{"compound": "one H substituting for O in amorphous In-Sn-Zn oxide (In:Sn:Zn = 3:1:2)", "system": "total charge +1, r(H–Zn) = 1.89 Å, r(H–In) = 1.96 and 2.07 Å, r_min(H···O) = 2.57 Å", "method": "DFT (r2SCAN)", "remark": "a learned potential made the glass; this method's wavenumbers just missed their lab check", "highest H vibrational frequency in the harmonic approximation [cm-1]": 1309, "net atomic charge of H from Bader analysis [e]": -0.48}